carbon-doped silicon (Fd-3m) with a substitutional dopant concentration of 2.3×10²⁰ cm⁻³ (0.463 at.%), periodically repeated neutral dopants, lattice constants fixed at the undoped r2SCAN values, no SOC by TASK on r2SCAN geometries (remark: the same calculation in HSE06 missed its lab check) => calculated change in the band gap on doping (between the host-like band edges) 0.003 eV